Compound, Symmetry, Case, lab value, Functional, Remark, Result
rhombohedral KAg2Cu3P2, R-3m, -, -, r2SCAN, -, formation energy from the elements -0.2 eV/atom
rhombohedral ZrSn2N4, R3m, -, -, HSEsol, -, theoretical minimum direct energy gap 1.953 eV
Nb2MoSi6, C222, -, -, PET-OMAD-S (machine-learned potential), -, formation energy from the elements -0.6 eV/atom
rhombohedral B4N2PAs, R3m, under uniaxial strain of -0.5% in the [0001] direction, -, HSE06, -, theoretical minimum direct energy gap 1.629 eV; strain energy per atom 0.417 meV/atom; axial stress under uniaxial loading (tensile positive) -2.960 GPa
CsRbTe, F-43m, -, -, r2SCAN, -, theoretical energy gap 2.2 eV
tetragonal Ca2CuO2F2, I4/mmm, -, -, vdW-DF2, -, density of states within about 0.2 eV of the Fermi energy 0.114 states/eV per atom
CdZnTe2, Pmm2, -, -, PBEsol, without LO-TO splitting, highest-frequency Γ mode without LO–TO splitting 188 cm⁻¹
rhombohedral LaNi2Ga, R-3m, -, -, r2SCAN, -, cell length a 4.170 Å; cell parameter along the c axis 14.51 Å; ρ 7.432 g/cc; mean nearest-neighbour distance 2.537 Å
tetragonal MnAg3S4, I-42m, -, -, r2SCAN, -, density of states within about 0.4 eV of the Fermi energy 0.411 states/eV per atom; spin polarisation in the vicinity of the Fermi level 60.43 %; modulus of rigidity (Hill average) 8.92 GPa; Hill-averaged Young's modulus 25.55 GPa; elastic stiffness c11 76.20 GPa; elastic stiffness c12 60.65 GPa
antiperovskite tetrairon mononitride, -, -, "ordered moment 2 μB (for Fe, face-centre site)", PBEsol, -, density of states within about 0.4 eV of the Fermi energy 1.160 states/eV per atom; spin polarisation in the vicinity of the Fermi level -15.22 %; max. atomic spin moment ms 2.987 Bohr magnetons
Ruddlesden-Popper barium orthoplumbate, -, -, -, PBEsol, -, ε(0) 36
cubic TiPtCoAl, F-43m, -, -, PET-OMat-S (machine-learned potential), not the ground state, cell volume per atom 14 Å³ per atom
cubic SrYIr4, F-43m, -, -, PET-MAD-S 1.6 (machine-learned potential), -, wavenumber of the lowest-lying optical phonon at the Brillouin zone centre (negative if imaginary) 51.77 cm⁻¹
rhombohedral La2CuAg, R3m, -, -, r2SCAN, -, density of states within about 0.2 eV of the Fermi energy 1.276 states/eV per atom; mean Fermi velocity ⟨vF⟩ 1.872 10⁵ m/s
NaAgPo, P4/nmm, -, -, r2SCAN, without LO-TO splitting, highest-frequency Γ mode without LO–TO splitting 133 cm⁻¹
trigonal Y2Se2Te, P-3m1, same cell size and shape as Y2S2Te, -, DD-PBE0, -, theoretical energy gap 1.6 eV